{"compound": "Y3InS6", "space_group": "R3", "method": "PBEsol", "elastic constant C13 [GPa]": 57.26, "elastic constant C33 [GPa]": 94.71, "elastic constant C44 [GPa]": 25.29, "Poisson's ratio from the Hill-averaged bulk and shear moduli": 0.362, "aggregate compressional wave velocity VP [km/s]": 5.175, "speed of sound (shear waves, polycrystal) [km/s]": 2.404}
{"compound": "KSbTe₂", "space_group": "R3m", "method": "PBEsol", "elastic constant C13 [GPa]": 18.75, "elastic constant C33 [GPa]": 48.23, "elastic constant C44 [GPa]": 16.56, "Poisson's ratio from the Hill-averaged bulk and shear moduli": 0.275, "aggregate compressional wave velocity VP [km/s]": 3.152, "speed of sound (shear waves, polycrystal) [km/s]": 1.757}
{"compound": "HfPt₂Au", "space_group": "I4/mmm", "method": "HSE06", "elastic constant C13 [GPa]": 174.0, "elastic constant C33 [GPa]": 335.8, "elastic constant C44 [GPa]": 114.1, "Poisson's ratio from the Hill-averaged bulk and shear moduli": 0.313, "aggregate compressional wave velocity VP [km/s]": 4.251, "speed of sound (shear waves, polycrystal) [km/s]": 2.218}
{"compound": "MgCu₂SiS₄", "space_group": "I4̄2m", "method": "LDA", "elastic constant C13 [GPa]": 74.62, "elastic constant C33 [GPa]": 105.9, "elastic constant C44 [GPa]": 40.14, "Poisson's ratio from the Hill-averaged bulk and shear moduli": 0.351, "aggregate compressional wave velocity VP [km/s]": 6.019, "speed of sound (shear waves, polycrystal) [km/s]": 2.886}
{"compound": "Na₂TlNbO₄", "space_group": "I4̄2m", "method": "GAM", "elastic constant C13 [GPa]": 32.43, "elastic constant C33 [GPa]": 33.10, "elastic constant C44 [GPa]": 9.60, "Poisson's ratio from the Hill-averaged bulk and shear moduli": 0.358, "aggregate compressional wave velocity VP [km/s]": 3.349, "speed of sound (shear waves, polycrystal) [km/s]": 1.574}
{"compound": "ZrSi2O6", "space_group": "P-31m", "method": "PBEsol", "elastic constant C13 [GPa]": 158.7, "elastic constant C33 [GPa]": 385.5, "elastic constant C44 [GPa]": 154.9, "Poisson's ratio from the Hill-averaged bulk and shear moduli": 0.265, "aggregate compressional wave velocity VP [km/s]": 9.689, "speed of sound (shear waves, polycrystal) [km/s]": 5.477}
{"compound": "PbCdSnS₃", "space_group": "P3m1", "method": "PBEsol", "elastic constant C13 [GPa]": 52.56, "elastic constant C33 [GPa]": 92.49, "elastic constant C44 [GPa]": 32.38, "Poisson's ratio from the Hill-averaged bulk and shear moduli": 0.326, "aggregate compressional wave velocity VP [km/s]": 4.000, "speed of sound (shear waves, polycrystal) [km/s]": 2.031}
{"compound": "LiCuSc₂Te₄", "space_group": "I4̄2m", "method": "PBEsol", "elastic constant C13 [GPa]": 32.73, "elastic constant C33 [GPa]": 44.35, "elastic constant C44 [GPa]": 6.66, "Poisson's ratio from the Hill-averaged bulk and shear moduli": 0.421, "aggregate compressional wave velocity VP [km/s]": 3.134, "speed of sound (shear waves, polycrystal) [km/s]": 1.156}